Simulation summary

Within BLYP, cubic InB3P4 in P-43m is found to have an enthalpy of mixing ΔH_mix from the F-43m end members InP and BP of 419.4 meV/atom. Within LDA, cubic In3BP4 in P-43m (remark: doubtful: it includes the strain energy of another functional's geometry) is found to have an enthalpy of mixing ΔH_mix from the F-43m end members InP and BP of 192.0 meV/atom.